Calculations on the etch step *CoBr + *Br → CoBr2(g) (the Co is an adatom, and takes Br from the terrace) on Br-covered Co(0001) (4.8 Br atoms per nm² on the terrace) (lateral cell area of 0.84 nm²) with RPBE//r2SCAN+rVV10 (remark: not checked against measurements; the product is barely a minimum) yield a reverse barrier height referenced to the adsorbed products of -0.01 eV.
Calculations on a threefold-coordinated Si atom with one dangling bond and three C neighbours, near the interface between SiO₂ and 4H-SiC(112̄0) (0.8 Å into the 4H-SiC from interface 2, total charge 0, reaction: Si-H → bare Si + H in a nearby bond) with hybrid DFT (HSE06) (remark: one path at one site in one model; the bonds that change differ from those named; an end point may not be fully relaxed; a higher saddle may be missing; more than one step, with one saddle converged; the path dips below its end; this method missed its lab check) yield a reverse activation energy of 1.32 eV.
Calculations on intact Zn–O bond near the amorphous Al₂O₃/amorphous InGa₃Zn₂O₈ interface (0.5 Å into the amorphous InGa3Zn2O8 from interface 2, total charge 0, reaction: Zn-O + H2 → Zn-H + H-O) with hybrid DFT (HSE06) (remark: one path at one site in one model; the H2 is bound to the site; not checked against measurements) yield a reverse activation energy of 0.25 eV.
With HISS, we obtain for O-vacancy defect near the interface of an amorphous Al₂O₃ film on amorphous In₃GaZn₂O₈ (0.6 Å into the amorphous In3GaZn2O8 from interface 2, total charge 0, reaction: the O vacancy + H2 → 2 H on its cations) (remark: one path at one site in one model; an end point may not be fully relaxed; the path dips below its end; the products have a lower arrangement; not checked against measurements) a reverse activation energy of 1.28 eV and a reaction energy of -0.59 eV.
Calculations on the reaction O-SiH2(NHtBu)* + H2O → O-SiH2(OH)* + tBuNH2 (co-reactant's ligand exchange; following O-H* + SiH2(NHtBu)2 → O-SiH2(NHtBu)* + tBuNH2; the grafted Si is bonded to one O of the surface) on a-SiO₂ surface, OH coverage 4.1 nm⁻² (1.45 nm² slab cell) with ωB97M-V//r2SCAN+rVV10 with a CCSD(T) cluster correction (remark: r2SCAN+rVV10 missed its lab check on barriers; a higher saddle may lie on the way; one patch of a glass that a learned potential made; the by-product is still bonded) yield an E_b,rev referenced to the adsorbed products of 0.21 eV.
Calculations on the reaction Ge2H6(g) → GeH3* + GeH3* (dissociative adsorption; the two halves go to facing atoms of two dimer rows) at whichever two nearby dimer atoms give the lowest path (bare Si and bare Si) on clean Si(001)-2×1, calculated in a cell of four dimers (1.18 nm² cell) with HSE06-D3(BJ)//r2SCAN+rVV10 (remark: r2SCAN+rVV10 missed its lab check on barriers; a spin crossing wasn't calculated; a state with two lone dangling bonds may have a lower, spin-polarized form; its electronic state is in doubt) yield a reverse activation energy of 2.04 eV.
With HISS, we obtain for a Si dangling bond (backed by three Si) near the interface of HfO2 on Si(001) (0.7 Å into the Si from interface 2, the lower (001) face of Si against HfO2, total charge 0, reaction: Si• + HCl → Si-Cl + H) (remark: one path at one site in one model; the bonds that change differ from those named; the released atom ends up bonded, not free; an end point may not be fully relaxed; the products have a lower arrangement; not checked against measurements) a reverse activation energy of 1.25 eV and a reaction energy of -1.06 eV.
With HISS, we obtain for a Si dangling bond (backed by two Si and one O) near the interface of SiO2 on Si(001) (model 3) (0.7 Å into the Si from interface 2, total charge 0, reaction: Si• + H2O → Si-OH + H) (remark: one path at one site in one model; the released atom ends up bonded, not free; an end point may not be fully relaxed; more than one step, with one saddle converged; the path dips below its end; not checked against measurements) a reverse activation energy of 0.91 eV.